First-principles data

[GGA-PBEsol] yttrium diffusion along the CSL heterointerface of Rh(111) and O-terminated low-quartz SiO2(0001), matched at 13:4 surface cells, rotated by 13.9°, SiO2 strained by -1.5% and -1.5% (remark: the same calculation in r2SCAN missed its lab check; an idealized interface; metastable, as the host can rebuild around the defect; the defect probably lies lower away from the interface): migration barrier of the Y interstitial or interstitialcy (along [-101]) = 3.99 eV, migration barrier of the Y interstitial or interstitialcy (along [1-21]) = 3.99 eV